Relaxed structures from a DFT study of Ga on Si's site near the interface of amorphous SiO2 on amorphous InGaZnO4 (model 2)

They can include metastable forms and reference structures, such as a clean host or a free molecule. Learned potentials proposed many of the starting structures, and made any amorphous part.

A periodic cell (Ga21In20O150Si34Zn20, net moment 1 μB), relaxed in r2SCAN:
245
Lattice="11 0 0 0 11 0 0 0 26.7144" pbc="T T T"
In 8.414 5.805 0.132
In 10.978 9.046 0.088
Zn 9.02 1.173 0.242
O 6.98 1.469 0.175
O 3.502 9.067 0.155
Zn 10.729 3.527 0.616
O 7.24 3.965 0.558
O 6.715 6.927 0.768
O 6.761 9.492 0.937
Zn 5.879 0.188 0.971
O 9.719 10.559 1.038
Ga 2.537 10.528 1.116
Zn 2.649 7.566 1.232
O 9.712 7.818 1.316
Zn 2.365 2.553 1.709
O 3.945 6.246 1.687
O 4.223 0.058 1.806
O 9.543 2.42 1.804
O 1.424 9.188 1.824
O 1.025 4.071 2.022
O 9.083 5.326 2.124
O 1.631 0.859 2.185
In 8.455 9.235 2.289
Zn 10.576 0.744 2.448
Zn 10.688 6.576 2.387
In 7.883 3.432 2.594
In 5.71 6.652 2.595
O 1.479 6.841 2.938
O 3.533 3.324 2.965
In 2.82 5.239 3.176
O 6.605 1.999 3.399
O 7.462 7.635 3.474
Ga 4.563 10.258 3.464
O 6.742 5.061 3.647
Ga 1.613 8.591 3.644
O 8.93 10.832 3.575
O 3.517 8.762 3.716
In 0.041 3.608 3.787
O 6.364 10.177 3.771
Ga 8.479 5.975 3.861
Zn 4.808 2.393 4.02
Zn 1.917 0.85 4.289
O 0.14 1.635 4.258
O 9.131 4.05 4.419
O 4.425 6.248 4.408
O 10.058 6.729 4.442
O 3.867 0.617 4.507
Ga 7.337 0.661 4.471
O 0.881 10.013 4.626
Zn 10.09 0.07 5.149
O 1.526 4.639 5.072
Zn 6.88 8.663 5.134
Ga 5.713 5.13 5.331
Ga 3.704 7.704 5.448
O 1.778 7.777 5.544
O 4.555 3.63 5.605
O 8.656 1.312 5.694
O 5.024 8.996 5.967
Ga 2.746 3.618 6.126
In 0.228 6.311 6.142
O 6.634 6.714 6.122
O 8.31 9.555 6.109
O 6.205 0.946 6.224
O 2.327 1.802 6.249
In 9.039 3.256 6.439
O 7.03 4.204 6.401
In 4.322 0.045 6.513
Ga 1.082 9.462 6.47
O 10.972 10.968 6.918
O 3.964 6.645 7.01
O 9.527 5.299 7.11
Zn 7.874 0.366 7.33
Zn 6.139 2.678 7.258
Ga 7.72 5.78 7.322
O 2.682 9.891 7.254
Ga 0.877 1.482 7.408
O 10.878 3.017 7.447
O 10.863 8.307 7.444
Zn 5.552 7.713 7.494
Ga 9.041 8.818 7.595
O 2.791 4.092 7.895
O 7.999 2.259 8.142
O 1.051 6.065 8.178
Ga 2.957 5.945 8.354
O 8.194 7.377 8.354
O 4.435 0.621 8.571
Zn 3.354 2.474 8.843
Zn 0.072 4.449 8.77
O 8.364 10.102 8.798
O 5.383 3.054 8.988
O 5.411 8.734 9.03
O 1.679 1.419 9.067
O 7.167 5.223 9.06
Ga 0.653 7.803 9.227
In 3.536 9.701 9.162
O 2.563 7.727 9.5
Ga 8.568 2.661 9.845
O 4.163 5.736 9.789
Ga 8.701 6.138 9.814
Ga 5.646 4.625 9.94
O 0.467 9.56 10.024
O 9.965 1.49 10.115
Zn 9.784 10.559 10.088
O 9.461 4.35 10.152
O 10.316 7.044 10.224
In 7.008 8.917 10.316
In 5.279 1.327 10.462
Ga 0.691 1.966 10.502
O 3.679 2.645 10.808
O 1.014 3.807 10.765
O 3.479 10.591 11.028
O 7.32 2.113 11.112
Ga 3.71 7.045 11.113
O 7.873 7.102 11.16
O 6.076 10.589 11.291
Ga 2.702 3.907 11.636
O 8.69 9.719 11.554
In 1.556 10.104 11.712
O 5.889 4.683 11.76
O 5.311 7.832 11.834
Zn 10.485 4.594 11.936
O 0.926 1.099 12.083
O 2.99 5.66 12.227
O 2.706 8.238 12.207
In 9.637 7.939 12.255
In 7.523 0.32 12.577
Zn 6.951 3.349 12.742
O 10.826 6.285 12.738
In 4.378 9.606 12.729
In 6.697 6.365 12.757
Zn 1.5 7.017 13.154
O 8.202 4.778 13.312
O 0.324 8.993 13.259
O 2.562 3.386 13.39
O 6.082 1.819 13.466
O 10.368 3.486 13.619
O 2.464 10.412 13.741
O 9.02 0.796 13.8
O 8.173 7.535 13.814
In 0.913 2.077 13.913
O 5.639 10.449 14.098
In 3.48 5.008 14.267
O 5.286 6.173 14.388
Si 1.146 9.813 14.437
Si 9.135 4.123 14.533
Si 5.551 0.952 14.768
O 0.197 0.057 14.881
O 2.184 6.474 15.04
Si 9.535 0.045 15.121
O 4.035 1.449 15.147
O 8.914 9.553 15.166
O 8.109 3.148 15.251
Si 8.181 8.141 15.32
O 4.041 8.196 15.589
O 1.63 2.534 15.733
O 9.795 5.071 15.706
Si 5.314 7.188 15.692
O 1.442 8.886 15.716
O 6.618 8.098 15.779
Si 2.53 7.739 16.024
O 6.428 1.033 16.088
Si 3.154 2.37 16.123
O 3.939 3.914 16.149
O 9.353 0.77 16.504
O 8.968 7.353 16.471
Ga 7.945 1.896 16.58
O 5.092 6.174 16.934
Si 9.372 5.9 17.043
Si 4.697 4.688 17.435
O 2.536 7.502 17.605
O 3.164 1.897 17.654
O 5.965 3.87 17.918
O 8.146 5.244 17.863
O 10.546 6.158 18.135
O 8.178 2.58 18.225
O 0.758 0.745 18.401
Si 7.468 3.943 18.573
O 3.657 4.791 18.645
Si 2.016 1.743 18.776
O 1.391 3.159 19.241
Si 2.55 7.908 19.173
O 9.851 9.76 19.266
O 2.974 9.441 19.451
Si 10.847 0.036 19.551
Si 10.828 6.532 19.692
O 1.104 7.518 19.755
O 2.884 1.068 19.973
O 3.622 7.027 19.976
Si 3.768 5.438 20.136
O 7.414 4.118 20.183
O 9.941 1.125 20.358
O 9.67 7.409 20.438
O 0.089 5.126 20.48
Si 2.546 10.59 20.524
Si 1.227 3.974 20.63
Si 9.28 8.975 20.61
O 0.949 10.486 20.629
O 5.19 5.266 20.805
O 2.61 4.736 21.006
O 7.688 9.035 20.983
Si 6.479 4.549 21.418
Si 9.394 0.582 21.788
O 0.964 2.862 21.779
O 9.809 9.965 21.848
O 7.77 0.542 21.883
O 3.183 10.476 21.982
Si 7.234 10.023 22.219
O 5.922 3.282 22.265
O 5.643 9.893 22.318
O 7.247 5.594 22.355
O 10.03 1.502 22.953
Si 4.396 10.633 23.014
Si 0.444 2.268 23.176
O 4.871 1.136 23.366
O 9.563 5.001 23.432
O 8.847 7.44 23.431
Si 5.324 2.659 23.608
Si 8.234 5.937 23.576
O 7.82 9.76 23.723
O 1.379 1.238 24.036
O 3.967 3.394 24.184
O 0.438 3.49 24.223
O 0.908 6.022 24.285
Si 8.862 8.725 24.413
O 3.902 9.952 24.39
Si 10.747 4.905 24.502
O 6.464 2.836 24.767
O 3.182 7.388 24.803
O 10.29 9.258 24.878
O 7.546 5.699 24.992
Si 2.031 6.399 25.388
Si 3.984 8.685 25.377
O 5.56 8.321 25.478
Si 1.204 1.288 25.659
Si 3.465 3.554 25.709
O 8.151 8.253 25.825
O 2.745 4.988 25.905
O 10.229 4.919 26.064
O 10.784 1.843 26.214
O 2.379 2.391 26.254
O 1.53 10.835 26.284
Si 6.366 2.932 26.384
O 1.28 7.167 26.6
Si 6.723 8.268 26.566
O 4.757 3.209 26.676

A periodic cell (Ga21In20O150Si34Zn20, charge -1), relaxed in r2SCAN:
245
Lattice="11 0 0 0 11 0 0 0 26.7144" pbc="T T T"
In 8.424 5.828 0.146
In 10.982 9.04 0.077
O 3.498 9.061 0.144
Zn 9.026 1.162 0.241
O 6.987 1.473 0.165
Zn 10.719 3.521 0.622
O 7.242 3.976 0.551
O 6.71 6.945 0.762
O 6.766 9.513 0.929
Zn 5.904 0.225 1.043
O 9.733 10.544 1.008
Ga 2.534 10.525 1.11
Zn 2.649 7.561 1.233
O 9.704 7.793 1.285
Zn 2.347 2.544 1.726
O 3.947 6.242 1.68
O 4.218 0.049 1.805
O 9.529 2.411 1.793
O 1.424 9.177 1.811
O 1.013 4.063 2.024
O 9.081 5.321 2.124
O 1.617 0.848 2.164
In 8.462 9.231 2.276
Zn 10.682 6.575 2.393
Zn 10.552 0.725 2.462
In 7.877 3.429 2.594
In 5.707 6.656 2.596
O 3.556 3.333 2.921
O 1.479 6.834 2.927
In 2.825 5.235 3.18
O 6.585 1.977 3.348
O 7.462 7.633 3.464
Ga 4.553 10.254 3.471
O 8.918 10.817 3.549
O 6.735 5.058 3.641
Ga 1.62 8.583 3.642
O 3.523 8.747 3.698
In 0.036 3.607 3.8
O 6.354 10.184 3.76
Ga 8.473 5.97 3.866
Zn 4.798 2.388 4.013
O 0.141 1.633 4.244
Zn 1.902 0.829 4.288
O 9.121 4.059 4.414
O 4.421 6.251 4.402
O 10.057 6.732 4.432
O 3.851 0.62 4.496
Ga 7.34 0.667 4.457
O 0.905 10.008 4.613
O 1.527 4.634 5.063
Zn 6.877 8.674 5.122
Zn 10.064 0.085 5.158
Ga 5.702 5.127 5.331
Ga 3.704 7.705 5.451
O 1.779 7.765 5.535
O 4.53 3.638 5.57
O 8.627 1.353 5.659
O 5.019 9 5.955
Ga 2.737 3.61 6.132
In 0.22 6.318 6.144
O 6.633 6.716 6.102
O 8.306 9.566 6.095
O 6.178 0.952 6.222
O 2.327 1.794 6.259
In 9.031 3.251 6.444
O 7.009 4.204 6.404
In 4.304 0.062 6.513
Ga 1.075 9.471 6.46
O 10.972 10.963 6.923
O 3.974 6.643 7.007
O 9.517 5.304 7.094
O 2.682 9.874 7.244
Zn 7.87 0.385 7.307
Zn 6.157 2.665 7.286
Ga 7.71 5.781 7.314
Ga 0.87 1.477 7.417
O 10.894 3.031 7.429
O 10.856 8.303 7.424
Zn 5.56 7.723 7.484
Ga 9.035 8.826 7.58
O 2.794 4.099 7.893
O 8.035 2.261 8.145
O 1.05 6.066 8.171
O 8.177 7.388 8.334
Ga 2.959 5.948 8.351
O 4.422 0.614 8.573
Zn 0.078 4.447 8.771
O 8.365 10.111 8.785
Zn 3.338 2.481 8.855
O 5.391 3.046 9.004
O 5.41 8.731 9.029
O 1.662 1.412 9.076
O 7.167 5.231 9.056
Ga 0.647 7.805 9.215
In 3.534 9.702 9.156
O 2.56 7.725 9.494
Ga 8.576 2.67 9.845
O 4.168 5.742 9.784
Ga 8.7 6.151 9.798
Ga 5.646 4.62 9.932
O 0.476 9.565 10.008
O 9.963 1.492 10.142
O 9.467 4.362 10.146
Zn 9.793 10.561 10.066
O 10.307 7.056 10.202
In 7.016 8.932 10.301
In 5.271 1.342 10.451
Ga 0.691 1.969 10.515
O 3.655 2.623 10.829
O 1.012 3.813 10.772
O 3.474 10.582 11.027
O 7.332 2.125 11.121
Ga 3.703 7.048 11.107
O 7.866 7.109 11.148
O 6.079 10.603 11.284
O 8.699 9.722 11.541
Ga 2.702 3.895 11.646
In 1.552 10.105 11.708
O 5.883 4.689 11.758
O 5.301 7.836 11.832
Zn 10.502 4.639 11.931
O 0.928 1.102 12.097
O 2.991 5.657 12.22
In 9.643 7.926 12.242
O 2.696 8.234 12.209
In 7.55 0.341 12.54
Zn 6.94 3.357 12.739
In 6.69 6.377 12.744
In 4.375 9.61 12.72
O 10.788 6.291 12.805
Zn 1.478 7.008 13.13
O 0.309 9.026 13.249
O 8.175 4.792 13.334
O 2.542 3.406 13.411
O 6.1 1.81 13.469
O 10.346 3.482 13.609
O 2.467 10.413 13.747
O 9.013 0.786 13.816
O 8.144 7.568 13.805
In 0.897 2.091 13.917
O 5.619 10.44 14.106
In 3.476 5.029 14.255
O 5.283 6.188 14.391
Si 1.142 9.82 14.431
Si 9.127 4.126 14.529
Si 5.555 0.944 14.762
O 0.2 0.064 14.897
O 2.183 6.474 15.048
Si 9.539 0.041 15.133
O 4.043 1.463 15.14
O 8.925 9.549 15.202
O 8.102 3.153 15.259
Si 8.171 8.145 15.317
O 4.035 8.205 15.603
O 1.623 2.518 15.746
O 9.802 5.05 15.717
Si 5.308 7.2 15.695
O 1.431 8.887 15.711
O 6.612 8.109 15.797
Si 2.521 7.743 16.019
O 6.424 1.022 16.091
Si 3.155 2.376 16.111
O 3.932 3.925 16.145
O 9.354 0.774 16.515
O 8.952 7.333 16.458
Ga 7.939 1.892 16.573
O 5.089 6.183 16.938
Si 9.372 5.891 17.037
Si 4.692 4.695 17.426
O 3.178 1.907 17.648
O 2.522 7.508 17.604
O 5.961 3.878 17.913
O 8.156 5.237 17.877
O 10.547 6.168 18.128
O 8.16 2.569 18.227
O 0.767 0.749 18.39
Si 7.462 3.938 18.57
O 3.659 4.793 18.646
Si 2.025 1.75 18.761
O 1.392 3.163 19.232
Si 2.548 7.911 19.169
O 9.86 9.762 19.254
O 2.973 9.444 19.448
Si 10.852 0.042 19.538
Si 10.828 6.534 19.685
O 1.106 7.518 19.763
O 2.888 1.075 19.962
O 3.623 7.032 19.971
Si 3.766 5.443 20.133
O 7.402 4.115 20.182
O 9.942 1.13 20.342
O 9.67 7.414 20.43
O 0.084 5.125 20.47
Si 2.549 10.599 20.516
Si 1.224 3.975 20.621
Si 9.282 8.98 20.598
O 0.952 10.497 20.621
O 5.183 5.27 20.817
O 2.603 4.744 21
O 7.69 9.043 20.968
Si 6.472 4.543 21.419
Si 9.395 0.588 21.772
O 0.964 2.862 21.769
O 9.811 9.972 21.833
O 7.77 0.547 21.862
O 3.191 10.488 21.971
Si 7.238 10.029 22.208
O 5.913 3.271 22.257
O 5.647 9.893 22.309
O 7.242 5.58 22.363
O 10.027 1.508 22.938
Si 4.399 10.631 23.01
Si 0.443 2.27 23.169
O 4.881 1.128 23.374
O 9.567 5.014 23.429
O 8.824 7.447 23.413
Si 5.327 2.655 23.61
Si 8.231 5.939 23.58
O 7.832 9.776 23.707
O 1.376 1.238 24.025
O 3.969 3.389 24.178
O 0.435 3.494 24.21
O 0.915 6.018 24.278
Si 8.861 8.728 24.403
O 3.892 9.94 24.372
Si 10.748 4.908 24.503
O 6.472 2.845 24.759
O 3.192 7.379 24.792
O 10.3 9.236 24.857
O 7.557 5.707 25
Si 2.038 6.394 25.382
Si 3.984 8.682 25.371
O 5.563 8.333 25.467
Si 1.207 1.286 25.653
Si 3.468 3.547 25.708
O 8.145 8.272 25.812
O 2.751 4.983 25.896
O 10.231 4.918 26.061
O 10.787 1.845 26.2
O 2.381 2.387 26.241
O 1.538 10.831 26.264
Si 6.375 2.937 26.381
O 1.287 7.164 26.589
Si 6.72 8.288 26.564
O 4.764 3.205 26.664

A periodic cell (Ga21In20O150Si34Zn20, charge -1), relaxed in r2SCAN:
245
Lattice="11 0 0 0 11 0 0 0 26.7144" pbc="T T T"
In 8.349 5.678 0.025
In 10.965 9.039 0.049
O 6.958 1.367 0.138
O 3.482 9.091 0.067
Zn 8.995 1.141 0.23
O 7.227 3.861 0.483
Zn 10.706 3.49 0.62
O 6.721 6.847 0.738
Zn 5.862 0.084 0.941
O 6.781 9.41 0.946
O 9.729 10.551 1.023
Ga 2.529 10.526 1.088
Zn 2.663 7.587 1.202
O 9.755 7.844 1.336
Zn 2.328 2.577 1.712
O 3.971 6.302 1.709
O 4.22 0.012 1.803
O 9.506 2.394 1.784
O 1.457 9.17 1.811
O 0.984 4.083 2.02
O 1.627 0.863 2.149
O 9.042 5.325 2.068
Zn 10.713 6.542 2.329
In 8.498 9.242 2.301
Zn 10.557 0.747 2.45
In 7.881 3.441 2.584
In 5.741 6.692 2.613
O 3.531 3.358 2.931
O 1.487 6.838 2.951
In 2.861 5.279 3.205
O 6.601 2.027 3.407
O 7.48 7.66 3.497
Ga 4.565 10.283 3.494
Ga 1.627 8.598 3.642
O 8.936 10.831 3.594
O 6.75 5.083 3.669
O 3.528 8.781 3.744
In 0.065 3.65 3.831
Ga 8.499 5.983 3.838
O 6.365 10.212 3.807
Zn 4.806 2.436 4.015
O 0.176 1.666 4.24
Zn 1.924 0.841 4.255
O 9.133 4.073 4.413
O 4.447 6.292 4.436
O 10.084 6.716 4.425
O 3.862 0.663 4.502
Ga 7.359 0.697 4.478
O 0.923 10.034 4.623
O 1.552 4.661 5.1
Zn 10.105 0.166 5.17
Zn 6.886 8.709 5.171
Ga 5.731 5.168 5.366
Ga 3.718 7.75 5.476
O 4.549 3.683 5.576
O 1.783 7.803 5.569
O 8.632 1.382 5.697
O 5.019 9.054 5.997
Ga 2.769 3.635 6.16
In 0.243 6.353 6.153
O 6.638 6.76 6.167
O 8.26 9.63 6.219
O 6.177 1.006 6.291
O 2.37 1.817 6.316
In 4.295 0.136 6.544
In 9.032 3.283 6.46
O 7.019 4.247 6.483
Ga 1.095 9.512 6.475
O 10.99 0.009 6.942
O 3.973 6.708 7.05
O 9.538 5.331 7.125
O 2.684 9.945 7.288
Zn 7.868 0.414 7.351
Zn 6.183 2.697 7.381
O 10.912 3.065 7.426
Ga 7.725 5.828 7.375
Ga 0.895 1.515 7.461
Zn 5.552 7.792 7.532
O 10.884 8.367 7.488
Ga 9.071 8.893 7.661
O 2.861 4.125 7.922
O 8.061 2.288 8.212
O 1.07 6.112 8.207
Ga 2.973 5.969 8.375
O 8.241 7.424 8.361
O 4.433 0.696 8.636
Zn 10.998 4.527 8.73
Zn 3.367 2.514 8.907
O 8.396 10.137 8.927
O 1.671 1.463 9.135
O 5.479 3.078 9.139
O 7.154 5.356 9.148
O 5.415 8.838 9.063
In 3.527 9.794 9.201
Ga 0.667 7.87 9.274
O 2.576 7.804 9.544
O 4.178 5.793 9.82
Ga 8.589 2.74 9.914
Ga 8.709 6.276 9.863
Ga 5.66 4.684 10.021
O 9.467 4.458 10.141
O 0.483 9.628 10.108
O 9.994 1.581 10.175
Zn 9.823 10.659 10.182
O 10.342 7.126 10.291
In 6.996 9.082 10.361
In 5.271 1.391 10.565
Ga 0.712 2.059 10.57
O 1.011 3.896 10.819
O 3.655 2.697 10.887
Ga 3.705 7.134 11.113
O 3.507 10.674 11.092
O 7.916 7.339 11.191
O 7.446 2.207 11.294
O 6.146 10.7 11.423
Ga 2.693 3.993 11.671
O 5.315 7.915 11.83
O 8.808 9.98 11.819
In 1.57 10.196 11.795
O 5.901 4.77 11.861
Zn 10.488 4.772 11.923
O 0.881 1.178 12.17
O 3.019 5.751 12.234
O 2.722 8.327 12.253
In 9.687 8.033 12.363
In 7.639 0.452 12.755
In 6.731 6.513 12.759
In 4.387 9.655 12.765
Zn 6.97 3.466 12.855
O 10.837 6.374 12.884
O 8.386 5.069 13.125
Zn 1.527 7.087 13.183
O 0.328 9.11 13.342
O 2.531 3.524 13.437
O 6.134 1.774 13.509
O 10.285 3.477 13.584
O 2.441 10.507 13.817
O 8.155 7.715 13.879
In 0.921 2.198 13.973
In 3.556 5.117 14.249
O 5.565 10.434 14.226
Si 9.121 4.31 14.402
O 5.352 6.305 14.411
Si 1.145 9.893 14.54
Si 5.439 0.959 14.787
O 7.79 3.498 14.895
O 8.825 1.04 15.003
O 3.932 1.529 15.016
O 2.242 6.54 15.037
O 0.186 0.104 15.079
Si 8.228 8.174 15.434
O 9.018 9.562 15.397
O 4.088 8.243 15.703
O 1.621 2.647 15.793
O 9.773 4.961 15.756
Si 5.373 7.253 15.768
O 1.485 8.928 15.785
O 6.677 8.155 15.928
Si 9.707 10.955 15.854
O 6.231 1.199 16.146
Ga 7.774 2.115 16.139
Si 3.165 2.453 16.096
O 4.009 3.963 16.071
Si 2.565 7.764 16.069
O 9.034 7.269 16.476
O 5.187 6.17 16.952
Si 9.421 5.84 17.097
O 9.784 0.145 17.412
Si 4.777 4.669 17.387
O 3.311 1.967 17.607
O 2.53 7.398 17.617
O 8.342 2.635 17.762
O 6.042 3.807 17.806
O 8.181 5.252 17.951
O 0.935 0.789 18.166
O 10.616 6.064 18.165
Si 7.551 3.835 18.449
O 3.728 4.742 18.584
Si 2.13 1.717 18.703
Si 10.661 10.971 18.953
O 1.52 3.132 19.211
Si 2.607 7.822 19.184
O 9.836 9.481 19.155
O 3.02 9.354 19.397
Si 10.906 6.423 19.738
O 1.199 7.383 19.816
O 2.961 0.987 19.889
O 3.741 6.967 19.938
O 9.834 0.975 20.002
O 7.468 3.77 20.073
Si 3.888 5.378 20.074
O 0.85 10.464 20.201
Si 2.429 10.532 20.371
O 0.195 5.013 20.507
O 9.742 7.257 20.503
Si 1.377 3.903 20.614
O 5.357 5.157 20.624
Si 9.342 8.844 20.557
O 2.755 4.689 20.982
O 7.74 8.901 20.96
Si 6.571 4.359 21.295
Si 9.463 0.482 21.498
O 7.834 0.446 21.725
O 9.882 9.892 21.733
O 1.176 2.784 21.762
O 3.052 10.384 21.869
Si 7.249 9.964 22.111
O 5.904 3.196 22.208
O 7.377 5.412 22.193
O 5.634 9.906 22.158
O 10.103 1.456 22.635
Si 4.322 10.556 22.842
Si 0.477 2.176 23.069
O 4.742 1.075 23.244
O 9.617 4.97 23.373
O 8.804 7.376 23.369
Si 5.27 2.563 23.534
Si 8.255 5.85 23.471
O 7.786 9.7 23.644
O 1.321 1.134 24.009
O 3.948 3.341 24.146
O 0.4 3.383 24.143
O 3.906 9.832 24.232
O 0.952 5.915 24.287
Si 8.825 8.667 24.347
Si 10.768 4.816 24.461
O 6.41 2.685 24.708
O 3.204 7.309 24.802
O 10.251 9.195 24.836
O 7.518 5.582 24.863
Si 3.985 8.648 25.311
Si 2.051 6.329 25.396
O 5.559 8.296 25.479
Si 1.154 1.248 25.625
Si 3.453 3.479 25.676
O 8.137 8.166 25.772
O 2.771 4.924 25.924
O 10.211 4.841 26.014
O 10.747 1.82 26.19
O 2.343 2.34 26.207
Si 6.341 2.816 26.327
O 1.476 10.8 26.271
O 4.74 3.104 26.638
O 1.291 7.114 26.593
Si 6.732 8.203 26.553

A periodic cell (Ga21In20O150Si34Zn20, charge -1), relaxed in HSE06:
245
Lattice="11 0 0 0 11 0 0 0 26.7144" pbc="T T T"
O 6.949 1.426 0.14
In 8.367 5.723 0.11
In 10.986 9.048 0.092
O 3.51 9.075 0.119
Zn 9.013 1.153 0.214
O 7.221 3.917 0.548
Zn 10.706 3.515 0.631
O 6.726 6.9 0.757
O 6.786 9.459 0.934
Zn 5.876 0.138 0.969
O 9.737 10.557 1.001
Ga 2.536 10.542 1.108
Zn 2.672 7.578 1.222
O 9.754 7.851 1.344
Zn 2.332 2.577 1.736
O 3.973 6.273 1.708
O 4.222 0.03 1.807
O 9.489 2.398 1.754
O 1.453 9.186 1.808
O 0.979 4.071 2.042
O 9.061 5.327 2.089
O 1.63 0.866 2.162
In 8.487 9.24 2.281
Zn 10.548 0.754 2.445
Zn 10.705 6.561 2.373
In 7.89 3.421 2.608
In 5.734 6.661 2.604
O 3.534 3.363 2.943
O 1.501 6.844 2.93
In 2.855 5.272 3.2
O 6.594 2.012 3.393
O 7.47 7.639 3.464
Ga 4.553 10.273 3.486
O 8.913 10.819 3.548
O 6.752 5.069 3.644
Ga 1.637 8.594 3.639
O 3.53 8.767 3.724
In 0.075 3.629 3.848
Ga 8.487 5.975 3.834
O 6.349 10.196 3.78
Zn 4.791 2.408 4.021
O 0.14 1.648 4.22
Zn 1.9 0.834 4.293
O 9.14 4.051 4.389
O 4.441 6.271 4.413
O 10.074 6.696 4.419
O 3.856 0.63 4.518
Ga 7.342 0.671 4.457
O 0.916 10.012 4.612
O 1.544 4.659 5.075
Zn 6.883 8.683 5.129
Zn 10.073 0.101 5.151
Ga 5.723 5.141 5.333
Ga 3.71 7.72 5.462
O 1.783 7.783 5.537
O 4.541 3.67 5.574
O 8.622 1.348 5.66
O 5.028 9.005 5.974
Ga 2.756 3.637 6.144
In 0.232 6.351 6.135
O 6.633 6.71 6.124
O 8.311 9.565 6.11
O 6.178 0.955 6.246
O 2.317 1.834 6.251
In 9.015 3.244 6.418
O 7.03 4.208 6.403
In 4.324 0.056 6.529
Ga 1.09 9.49 6.462
O 10.998 10.983 6.91
O 3.953 6.672 7.022
O 9.531 5.301 7.082
Zn 7.873 0.383 7.311
Zn 6.169 2.675 7.297
Ga 7.724 5.78 7.319
O 2.696 9.888 7.254
Ga 0.874 1.504 7.413
O 10.869 3.032 7.39
O 10.865 8.328 7.428
Zn 5.553 7.72 7.499
Ga 9.041 8.829 7.591
O 2.81 4.126 7.897
O 8.044 2.267 8.149
O 1.036 6.081 8.157
O 8.199 7.379 8.324
Ga 2.944 5.97 8.365
O 4.415 0.618 8.585
Zn 10.957 4.503 8.671
O 8.366 10.104 8.795
Zn 3.324 2.511 8.883
O 5.393 3.064 9.009
O 5.419 8.738 9.045
O 1.642 1.464 9.079
O 7.158 5.255 9.057
Ga 0.636 7.821 9.225
In 3.546 9.695 9.163
O 2.542 7.729 9.499
Ga 8.577 2.674 9.85
O 4.162 5.763 9.794
Ga 8.682 6.174 9.813
Ga 5.639 4.641 9.933
O 0.46 9.571 10.034
O 9.462 4.375 10.129
Zn 9.778 10.568 10.09
O 9.957 1.501 10.166
O 10.289 7.075 10.203
In 7.006 8.956 10.32
In 5.287 1.361 10.429
Ga 0.681 1.98 10.538
O 3.686 2.636 10.85
O 1.019 3.794 10.855
O 3.453 10.549 11.029
O 7.329 2.132 11.122
Ga 3.694 7.038 11.136
O 7.847 7.13 11.159
O 6.071 10.63 11.273
O 8.674 9.724 11.558
Ga 2.707 3.873 11.69
In 1.543 10.1 11.718
O 5.904 4.713 11.752
Zn 10.52 4.64 11.942
O 5.284 7.84 11.86
O 0.934 1.097 12.112
O 3 5.64 12.245
O 2.68 8.222 12.217
In 9.624 7.936 12.252
In 7.519 0.344 12.557
Zn 6.929 3.363 12.736
In 4.351 9.607 12.719
O 10.769 6.308 12.791
In 6.682 6.384 12.759
Zn 1.458 7.012 13.15
O 0.305 9.023 13.255
O 8.151 4.774 13.391
O 6.114 1.817 13.496
O 2.562 3.402 13.456
O 10.338 3.468 13.618
O 2.46 10.4 13.75
O 8.972 0.725 13.849
O 8.133 7.56 13.815
In 0.899 2.097 13.925
O 5.6 10.45 14.081
In 3.469 5.039 14.28
O 5.274 6.188 14.405
Si 1.135 9.818 14.435
Si 9.127 4.101 14.555
Si 5.553 0.937 14.769
O 0.189 0.057 14.896
O 2.179 6.482 15.056
O 4.051 1.467 15.154
O 8.966 9.49 15.236
Si 9.534 10.998 15.154
O 8.145 3.116 15.311
Si 8.164 8.115 15.333
O 4.032 8.2 15.617
O 9.822 5.032 15.725
Si 5.304 7.198 15.706
O 1.432 8.889 15.715
O 1.625 2.49 15.754
O 6.602 8.112 15.799
Si 2.518 7.747 16.026
O 6.423 0.98 16.094
Si 3.155 2.374 16.119
O 3.918 3.928 16.159
O 9.344 0.714 16.54
O 8.901 7.276 16.478
Ga 7.937 1.837 16.596
O 5.089 6.178 16.945
Si 9.38 5.854 17.049
Si 4.697 4.69 17.432
O 2.516 7.503 17.606
O 3.184 1.907 17.655
O 5.97 3.873 17.891
O 8.202 5.162 17.902
O 10.555 6.172 18.127
O 8.111 2.497 18.261
O 0.782 0.749 18.4
Si 7.457 3.889 18.577
O 3.684 4.788 18.664
Si 2.039 1.746 18.77
O 1.412 3.157 19.246
Si 2.553 7.906 19.167
O 9.878 9.763 19.252
O 2.978 9.438 19.436
Si 10.868 0.038 19.541
Si 10.838 6.533 19.68
O 1.118 7.509 19.764
O 2.904 1.063 19.964
O 3.632 7.035 19.967
Si 3.774 5.449 20.144
O 7.372 4.085 20.181
O 9.959 1.123 20.343
O 9.687 7.417 20.424
O 0.091 5.123 20.461
Si 2.563 10.587 20.508
Si 1.233 3.98 20.624
Si 9.3 8.981 20.589
O 0.968 10.491 20.621
O 5.179 5.283 20.846
O 2.604 4.757 21.003
O 7.711 9.043 20.959
Si 6.467 4.538 21.42
Si 9.412 0.583 21.769
O 0.971 2.875 21.776
O 9.825 9.97 21.825
O 7.793 0.539 21.868
O 3.213 10.458 21.956
Si 7.268 10.02 22.205
O 5.91 3.274 22.264
O 7.265 5.573 22.336
O 5.677 9.892 22.298
O 10.042 1.506 22.93
Si 4.421 10.616 22.99
Si 0.449 2.276 23.168
O 4.875 1.121 23.348
O 9.573 5.007 23.43
O 8.835 7.43 23.414
Si 5.317 2.643 23.602
Si 8.236 5.927 23.562
O 7.855 9.756 23.703
O 1.38 1.247 24.025
O 3.962 3.373 24.171
O 0.433 3.494 24.211
O 0.916 6.012 24.287
Si 8.874 8.705 24.407
O 3.935 9.923 24.354
Si 10.749 4.906 24.505
O 6.454 2.816 24.756
O 3.198 7.379 24.778
O 10.306 9.21 24.875
O 7.535 5.681 24.964
Si 2.048 6.398 25.376
Si 4 8.671 25.36
O 5.572 8.302 25.481
Si 1.205 1.3 25.65
Si 3.463 3.546 25.695
O 8.157 8.235 25.808
O 2.773 4.992 25.883
O 10.215 4.913 26.056
O 10.785 1.849 26.19
O 2.368 2.408 26.237
O 1.546 10.851 26.264
Si 6.349 2.889 26.374
O 1.308 7.165 26.585
Si 6.74 8.242 26.563
O 4.749 3.187 26.655
